| compound | space group | system | theory | remark | result |
|---|---|---|---|---|---|
| K$_2$TeO$_4$ (dipotassium tellurate) | I4/mmm | - | DFT-HSE06 | - | theoretical smallest valence-to-conduction band gap at the same k-point 3.550 eV; orientationally averaged effective hole mass (harmonic average) 2.280 m₀ |
| CrTa$_3$Zr$_2$ | R$\bar{3}$m | [1$\bar{1}$00] axis strained uniaxially by +2.4% | rMS-RPBEl | - | electronic density of states near the Fermi level (within about 0.2 eV) 1.382 states/eV per atom; energy relative to the unstrained structure 4.450 meV/atom; longitudinal stress in uniaxial tension (+) or compression (−) 3.444 GPa |
| AgCuNi$_4$ | Amm2 | - | HISS | - | magnetization M 0.6 μ_B/atom |
| In$_2$Ir | Fddd | +1.5% (001) biaxial strain | DFT-HSE06 | - | V/N 20 Å³/atom |
| InSc$_2$Te | R$\bar{3}$m | - | DFT-PBEsol | - | Debye characteristic temperature from elastic data 262.0 K |
| monoclinic BaCaRh2O8 | C2 | - | BLYP | - | electronic density of states near the Fermi level (within about 0.4 eV) 0.596 states/eV per atom; electron spin polarization in an energy window around E$_F$ 28.91 %; largest single-site spin moment (m$_{max}$) 0.487 Bohr magnetons |
| MgPd$_2$Zr | Fm$\bar{3}$m | - | DFT-HSE06 | - | electronic density of states near the Fermi level (within about 0.2 eV) 0.487 states/eV per atom; mean Fermi speed 6.770 10⁵ m/s; Hill shear modulus 38.95 GPa; E$_{VRH}$ 106.2 GPa; elastic constant C$_{11}$ 166.6 GPa; elastic constant C$_{12}$ 110.2 GPa |
| CaO$_3$Pt | P6$_3$mc | - | Hartree-Fock | - | theoretical smallest valence-to-conduction band gap at the same k-point 13.25 eV |
| S$_4$Sc$_5$Sn | I4/m | in the Sc$_5$SnSe$_4$ lattice | WC | - | electronic density of states near the Fermi level (within about 0.2 eV) 0.545 states/eV per atom |
| PtS$_8$Se$_2$Sn$_4$ | P3m1 | - | r2SCAN+rVV10 | - | mass per unit volume 5.262 g/cm³; avg. NN distance r$_{NN}$ 2.557 Å; lattice parameter along the a axis 3.672 Å; lattice parameter c 29.30 Å; average of the 6 shortest interatomic distances from the Pt site 2.461 Å |
| MoN$_2$Nb | R$\bar{3}$m | at 3 GPa | DFT-r2SCAN | - | V/N 10 Å³/atom |
| ordered Zr$_{0.2}$Ti$_{0.8}$Se$_2$ | P$\bar{3}$m1 | at 4 GPa | HSE06+D3(BJ) | - | electronic density of states near the Fermi level (within about 0.4 eV) 0.188 states/eV per atom |
| ordered In$_{0.5}$Al$_{1.5}$O$_3$ | C2/m | - | TPSS | - | V/N 11 Å³/atom |
| Ti2PtNi | P21/m | - | DFT-r2SCAN | - | V/N 14 Å³/atom |
| ZrS$_2$ (zirconium(IV) sulfide) | P$\bar{6}$m2 | - | rev-vdW-DF2 | - | V/N 23 Å³/atom |
| Cs$_2$UO$_4$ (cesium monouranate) | I4/mmm | +0.75% (001) biaxial strain | DFT-HSE06 | - | theoretical bandgap 3.7 eV |
| BInIr$_3$ | R$\bar{3}$m | - | DFT-PBEsol | - | E$_f$ -0.1 eV atom⁻¹ |
| CdHgSSe | Cm | - | SevenNet-l3i5 (machine-learned potential) | - | lowest optical-branch frequency at the BZ center (negative for an imaginary mode) 22.23 cm-1 |
| Mg$_2$MoO$_5$ | Cmcm | at 15 GPa | PET-MAD-S 1.6 (machine-learned potential) | - | V/N 11 Å³/atom |
| GaSc2N3 | Amm2 | - | DFT-r2SCAN | - | V/N 13 Å³/atom |
| Cu2GeS3 | Imm2 | - | DFT (LDA) | - | electronic density of states near the Fermi level (within about 0.2 eV) 0.089 states/eV per atom |
| C$_5$H$_5$NO$_3$S | P2$_1$/c | at 1.5 GPa | HSE03 | doubtful | orientationally averaged effective hole mass (harmonic average) 7.064 m₀ |
| perfluoronaphthalene (C$_{10}$F$_8$) | - | at 1.5 GPa | DFT (LDA) | - | theoretical bandgap 2.9 eV |
| Ir$_2$VZn | P4/mmm | - | MACE-MPA-0 (machine-learned potential) | - | Hill shear modulus 91.83 GPa; E$_{VRH}$ 242.3 GPa; elastic constant C$_{11}$ 401.4 GPa; elastic constant C$_{12}$ 116.8 GPa; elastic constant C$_{13}$ 192.8 GPa; elastic constant C$_{33}$ 239.3 GPa |
| CGe$_3$Si$_2$ | P3m1 | -1% (10$\bar{1}$0) biaxial strain | GFN1-xTB (tight binding) | - | theoretical bandgap 0.0 eV |
| Nb$_3$W | Immm | - | DFT-r2SCAN | - | mass per unit volume 11.03 g/cm³; avg. NN distance r$_{NN}$ 2.794 Å; lattice parameter along the a axis 3.252 Å; b-axis lattice constant 4.595 Å; lattice parameter c 9.318 Å; average of the 14 shortest interatomic distances from the Nb site 3.017 Å |
| BeCu$_2$GeS$_4$ | I$\bar{4}$ | - | TASK | - | orientationally averaged effective hole mass (harmonic average) 0.681 m₀ |
| NaCrS2 | P-3m1 | - | RPA@r2SCAN | - | E$_f$ -1.3 eV atom⁻¹ |
| HfTiAu2 | C2/m | +3.6% uniaxial strain along [100] | HISS | - | electronic density of states near the Fermi level (within about 0.2 eV) 0.281 states/eV per atom; electron spin polarization in an energy window around E$_F$ -3.63 %; largest single-site spin moment (m$_{max}$) 1.379 Bohr magnetons |
| MgCd2HgS4 | I-42m | -0.8% uniaxial strain along [100] | PBE0-1/3 | - | theoretical bandgap 3.4 eV |
| C$_2$H$_4$S$_2$ | Pna2$_1$ | +2.25% shear, axes [010] and [100] | DFT (LDA) | doubtful: the cell may not be fully relaxed | average electron effective mass 2.35 m₀ |
| Co$_7$Fe | P$\bar{6}$m2 | - | MEAM (force field) | - | Hill shear modulus 77.85 GPa; E$_{VRH}$ 207.3 GPa; elastic constant C$_{11}$ 323.0 GPa; elastic constant C$_{12}$ 161.9 GPa; elastic constant C$_{13}$ 130.8 GPa; elastic constant C$_{33}$ 351.1 GPa |